First-principles data

| Crystal | Space group | System | Method | Remark | Result |
|---|---|---|---|---|---|
| Li2BaSiSSe3 | Cm | - | HSE06 | - | unit cell dimension a 8.337 Å; b lattice parameter 9.745 Å; unit-cell parameter c 6.301 Å |
| ZrPtSSe3 | - | sheet | BLYP | doubtful | EA 4.6 eV |
| TaSn2Se6 | C2/m, monoclinic | - | rVV10 | - | E_f -0.4 eV atom⁻¹ |
| (001) AgAuTe surface | C2/m, monoclinic | slab thickness = 22.2 Å | LDA | doubtful | work function 5.1 eV |